First-principles data

Task: estimate the SCAN+rVV10 result for an O substitutional on N (ON) in r-boron nitride in R3m, no. 160 (substituted fraction x = 1/32).
Answer: substitution energy E_sub 1.6 eV

Task: estimate the r2SCAN+SOC result for S substituting for P in Ti2PBi in P63/mmc (1 in 8) (remark: doubtful: it includes the strain energy of another functional's geometry).
Answer: substitution energy E_sub -0.5 eV

Task: estimate the HSE06 hybrid DFT result for a Fe substitutional on Ru (FeRu) in AlRu2Nb in Fm-3m, no. 225 (substituted fraction x = 1/16).
Answer: substitution energy E_sub 2.0 eV

Task: estimate the r2SCAN meta-GGA result for Au substituting for Pd in Ba4PdAg3 in Pmm2 (1 in 4).
Answer: substitution energy E_sub -0.4 eV

Task: estimate the optPBE-vdW result for Cl substituting for Te in 1T-SiTe2 in P-3m1 (1 in 18).
Answer: substitution energy E_sub -1.4 eV

Task: estimate the r2SCAN meta-GGA result for an I substitutional on Se (ISe) in GeSe2 (germanium diselenide) in I-42d, no. 122 (substituted fraction x = 1/32).
Answer: substitution energy E_sub 1.2 eV

Task: estimate the HSE06 hybrid DFT result for a Cd substitutional on Cu (CdCu) in In2CuPSe2 in I-4m2, no. 119 (substituted fraction x = 1/5).
Answer: substitution energy E_sub 0.5 eV

Task: estimate the rVV10 result for Sr substituting for La in LaCu4In in F-43m (1 in 4) (remark: doubtful: it includes the strain energy of another functional's geometry).
Answer: substitution energy E_sub 0.7 eV

Q: What does HSE06 hybrid DFT give for a Ti substitutional on vanadium (Ti_V) in AlV4Se8 in F-43m, no. 216 (substituted fraction x = 1/8) (remark: doubtful: it includes the strain energy of another functional's geometry)?
A: The substitution energy E_sub is -2.5 eV.

Task: estimate the DFT-LDA result for a Si substitutional on Ga (SiGa) in SnGaCo in F-43m, no. 216 (substituted fraction x = 1/8).
Answer: substitution energy E_sub 0.0 eV

Q: What does DFT (PBEsol) give for S substituting for I in CsH2I in Pmmn (1 in 8)?
A: The substitution energy E_sub is 2.8 eV.

Q: What does PET-OMat-S (machine-learned potential) give for a Si substitutional on Al (SiAl) (site 2 of 2) in Al2CuAg3 in P3m1, no. 156 (substituted fraction x = 1/8)?
A: The substitution energy E_sub is 0.6 eV.